Calculations on a (0001) slab of ω-Zr (11.5 Å film) with EAM (force field) yield a specific surface energy of 1.68 J/m^2. In the lab, Zr (α (hcp), P63/mmc) shows a mean surface energy of 1.9 J/m². Calculations on a (111) slab of Fe (Fm3̄m) (7.9 Å film) with EAM (force field) yield a specific surface energy of 2.16 J/m^2. Experimentally, Fe (phase not stated) has a mean surface energy of 2 J/m² (high temperature, creep of wires).